Calculated properties

[scalar-relativistic PBE0] isolated neutral Na–Ag diatomic system, classical trajectories on the repulsive branch of the lowest potential curve found, at the stated c.m. energy (remark: not checked against measurements): momentum-transfer cross section (at 100 eV) = 3.52 Å², momentum-transfer cross section (at 300 eV) = 2.06 Å², momentum-transfer cross section (at 1000 eV) = 1.02 Å², momentum-transfer cross section (at 3000 eV) = 0.481 Å²
[scalar-relativistic LDA] isolated neutral B–Kr diatomic system, classical trajectories on the repulsive branch of the lowest potential curve found, at the stated c.m. energy (remark: not checked against measurements): momentum-transfer cross section (at 100 eV) = 2.49 Å², momentum-transfer cross section (at 300 eV) = 1.30 Å², momentum-transfer cross section (at 1000 eV) = 0.566 Å², momentum-transfer cross section (at 3000 eV) = 0.228 Å²
[scalar-relativistic Hartree-Fock] isolated neutral N–W diatomic system, classical trajectories on the repulsive branch of the lowest potential curve found, at the stated c.m. energy (remark: not checked against measurements): momentum-transfer cross section (at 100 eV) = 2.68 Å², momentum-transfer cross section (at 300 eV) = 1.67 Å², momentum-transfer cross section (at 1000 eV) = 0.858 Å², momentum-transfer cross section (at 3000 eV) = 0.410 Å²
[scalar-relativistic Hartree-Fock] isolated neutral Rh–Ag diatomic system, classical trajectories on the repulsive branch of the lowest potential curve found, at the stated c.m. energy (remark: not checked against measurements): momentum-transfer cross section (at 100 eV) = 5.08 Å², momentum-transfer cross section (at 300 eV) = 3.20 Å², momentum-transfer cross section (at 1000 eV) = 1.84 Å², momentum-transfer cross section (at 3000 eV) = 1.02 Å²
[scalar-relativistic CCSD(T)] isolated neutral Ar–Au diatomic system, classical trajectories on the repulsive branch of the lowest potential curve found, at the stated c.m. energy (remark: not checked against measurements): momentum-transfer cross section (at 100 eV) = 4.36 Å², momentum-transfer cross section (at 300 eV) = 2.72 Å², momentum-transfer cross section (at 1000 eV) = 1.50 Å²
[scalar-relativistic CCSD(T)] an isolated pair of neutral O and Cu atoms, lowest electronic state found, classical scattering by the repulsive part of the potential, by centre-of-mass energy (remark: not checked against measurements): momentum-transfer cross section (at 100 eV) = 2.14 Å², momentum-transfer cross section (at 300 eV) = 1.22 Å², momentum-transfer cross section (at 1000 eV) = 0.604 Å², momentum-transfer cross section (at 3000 eV) = 0.271 Å²
[scalar-relativistic PBE0] isolated neutral Be–C diatomic system, classical trajectories on the repulsive branch of the lowest potential curve found, at the stated c.m. energy (remark: not checked against measurements): momentum-transfer cross section (at 100 eV) = 0.903 Å², momentum-transfer cross section (at 300 eV) = 0.384 Å², momentum-transfer cross section (at 1000 eV) = 0.130 Å², momentum-transfer cross section (at 3000 eV) = 0.0365 Å²
[scalar-relativistic PBE0] isolated neutral Be–S diatomic system, classical trajectories on the repulsive branch of the lowest potential curve found, at the stated c.m. energy (remark: not checked against measurements): momentum-transfer cross section (at 100 eV) = 1.67 Å², momentum-transfer cross section (at 300 eV) = 0.791 Å², momentum-transfer cross section (at 1000 eV) = 0.311 Å², momentum-transfer cross section (at 3000 eV) = 0.104 Å²